First-principles data

At the RPBE ΔSCF on r²SCAN+rVV10 geometries level, a surface Ru atom (bonded to 9 Ru, and to O of the adsorbate; level with the adsorbate-free surface's top heavy atom; one of 2 alike) beside intact adsorbed acetone on pristine ruthenium (0001) substrate (adsorbed at a surface density of 0.99 × 10¹⁴ per cm²) shows a Ru 3d5/2 core-electron binding energy (CEBE) from EF on a scale anchored to one measured line of 279.72 eV and a Ru 3d5/2 core-level shift with respect to the substrate line of -0.28 eV.